Ba2Pt3SbO12 (R-3m, no. 166)
functional: r2SCAN
nearest neighbours (Pt–O): 1.94 Å
nearest neighbours (Sb–O): 1.98 Å
nearest neighbours (Ba–O): 2.92 Å

LiPaF6 (R-3, no. 148)
functional: r2SCAN
nearest neighbours (Li–F): 2.01 Å
nearest neighbours (Pa–F): 2.11 Å

NaNpW2O8 (I-4, no. 82)
functional: r2SCAN
hole mass (in the ab plane): 18 m_e

SrMg2ReN4 (Pmn2_1, no. 31)
functional: r2SCAN
calculated band gap: 0.29 eV

RbTl3U2S6 (C2/m, no. 12)
functional: r2SCAN+rVV10
distance to the next valence band of its spin: 0.24 eV

CuNbF6 (R-3, no. 148)
functional: HSE06
calculated least direct gap: 1.96 eV
calculated band gap with spin-orbit coupling: 1.92 eV

SrCaLa2Ru (P4/mmm, no. 123)
functional: r2SCAN
field gradient Vzz (Ru): -11.4 ×10²¹ V/m²
field gradient's asymmetry (Ru): 0.00
quadrupole coupling size (Ru): 127 MHz
highest NQR line (Ru): 38.2 MHz

CuSbSe3 (Cmc2_1, no. 36)
functional: r2SCAN+rVV10
states at the Fermi level per eV per atom of its element (Cu 3d): 0.73
states at the Fermi level per eV per atom of its element (Sb 5s): 0.17
states at the Fermi level per eV per atom of its element (Sb 5p): 0.12
states at the Fermi level per eV per atom of its element (Se 4p): 0.80